[DFT (r2SCAN)] V_O in a-In-Ga-Zn-O (In:Ga:Zn = 1:1:2), 32 sampled sites that can trap electrons, Fermi level at the conduction band minimum (remark: a learned potential made the glass; not checked against measurements): proportion of sites with a stable charge of 0 = 19 %
[DD-PBE0] V_O in a-In-Sn-O (In:Sn = 1:1), 12 sampled sites that can trap electrons, Fermi level at the conduction band minimum (remark: a learned potential made the glass; not checked against measurements): proportion of sites with a stable charge of 0 = 58 %, proportion of sites with a stable charge of +2 = 42 %